We ran r²SCAN+rVV10 on ScSbS$_{3}$ (P2$_{1}$/m) and found that its formation energy from the elements is -1.2 eV atom⁻¹.
We ran r²SCAN+rVV10 on the (0 1 0) surface plane of Ba$_{3}$SiI$_{2}$ (Fddd) and found that its E$_{vac}$ − E$_{VBM}$ is 2.6 eV.
We ran r2SCAN on the (1 1 0) surface plane of B2 cobalt monoaluminide (Pm$\bar{3}$m) and found that its surface formation energy is 2.4 J/m^2.
We ran r²SCAN+DMFT at 600 K with a fixed double counting, paramagnetic on La$_{3}$Ni$_{2}$Cu$_{3}$ intermetallic (Cmcm) and found that its DMFT-calculated electronic gap of the paramagnet is 0.0 eV, its ratio of the DMFT effective mass to the band mass is 1.05, its max. local √⟨m_z²⟩ (DMFT) is 0.95 Bohr magnetons and its maximum persistent local moment μ$_{loc}$ (one Cartesian component, paramagnetic DMFT) is 0.02 Bohr magnetons.